With BLYP, we obtain for TlGaCl6 (space group R-3) a volume of 27.2 Å³/atom.